Simulation summary

Compound, Space group, System, Method, Stokes shift of the Bi³⁺ emission [eV]
Cs2HfF6, P-3m1, ion: Bi3+, "r2SCAN with spin-orbit coupling, ΔSCF", 0.76